DFT results

Task: estimate the OFR2 result for Hf₃Si₂ [P4/mbm] (-2% biaxial strain in the (110) plane).
Answer: DOS within ~0.2 eV of EF 0.677 states/eV per atom, strain-induced change in total energy 13.58 meV atom⁻¹ and mean in-plane stress σ∥ (positive = tensile) -5.990 GPa

Task: estimate the LDA result for InGaPSb [P3m1] (-3% biaxial strain in the (0001) plane).
Answer: DOS within ~0.2 eV of EF 0.214 states/eV per atom and mean Fermi speed 3.926 10⁵ m/s

Q: What does HSE06 give for Fe₂Co₃Ge [P3̄m1]?
A: The DOS within ~0.2 eV of EF is 0.115 states/eV per atom, the spin polarization near the Fermi level is 98.64 % and the largest local spin magnetic moment μ_spin is 3.315 μB.

Task: estimate the r2SCAN result for HfSb₂ [P4/nmm].
Answer: DOS within ~0.2 eV of EF 0.353 states/eV per atom, directionally averaged bare plasma frequency 4.393 eV, in-plane Drude plasma frequency 5.130 eV, bare c-axis plasma frequency ωp,c 2.293 eV, mean ρ0 × λ over crystal directions 18.61 10⁻¹⁶ Ω m² and ρ0λ within the basal plane 14.24 10⁻¹⁶ Ω m²

Q: What does vdW-DF-cx give for Sc₂As [P4/nmm]?
A: The DOS within ~0.2 eV of EF is 0.777 states/eV per atom.

Q: What does mBEEF give for Y2InCu3 [P4mm]?
A: The DOS within ~0.2 eV of EF is 0.586 states/eV per atom.

Q: What does r2SCAN+rVV10 give for CoGe₂ [P6̄2m]?
A: The DOS within ~0.2 eV of EF is 0.588 states/eV per atom and the largest local spin magnetic moment μ_spin is 1.041 μB.

Q: What does r2SCAN give for MgZrZnSn [Pmmm]?
A: The DOS within ~0.2 eV of EF is 0.327 states/eV per atom, the mean Fermi speed is 6.761 10⁵ m/s, the directionally averaged bare plasma frequency is 4.918 eV and the mean ρ0 × λ over crystal directions is 17.32 10⁻¹⁶ Ω m².

Task: estimate the PBEsol result for Ca₃Zn [Pm3̄m] (on the lattice of Ca3Mg).
Answer: DOS within ~0.2 eV of EF 1.230 states/eV per atom

Q: What does AM05 give for rutile CrO₂ (remark: not the ground state)?
A: The DOS within ~0.2 eV of EF is 0.738 states/eV per atom and the largest local spin magnetic moment μ_spin is 1.748 μB.

Q: What does PBEsol give for Si4GeSn3 [Pmm2] (at 2 GPa)?
A: The DOS within ~0.2 eV of EF is 0.054 states/eV per atom.

Q: What does HSE06 give for SrPd₂GaP [I4mm]?
A: The DOS within ~0.2 eV of EF is 0.330 states/eV per atom, the Voigt–Reuss–Hill shear modulus is 30.43 GPa, the Young's modulus (Voigt–Reuss–Hill average) is 81.95 GPa, the elastic modulus C11 is 149.0 GPa, the elastic modulus C12 is 27.18 GPa and the elastic modulus C13 is 82.89 GPa.

Task: estimate the vdW-DF result for tetragonal MoO₂ (remark: doubtful: the run may have ended in a false, metastable or unconverged electronic or spin state).
Answer: DOS within ~0.2 eV of EF 1.315 states/eV per atom and largest local spin magnetic moment μ_spin 0.000 μB

Task: estimate the WC result for Fe₂Si [P3̄m1].
Answer: DOS within ~0.2 eV of EF 0.559 states/eV per atom, spin polarization near the Fermi level 58.50 % and largest local spin magnetic moment μ_spin 2.513 μB

Q: What does HISS give for TaNb₃AsBi₃ [Pmm2]?
A: The DOS within ~0.2 eV of EF is 0.182 states/eV per atom.

Q: What does optB88-vdW give for Ba₂SrSc [P4mm]?
A: The DOS within ~0.2 eV of EF is 1.437 states/eV per atom.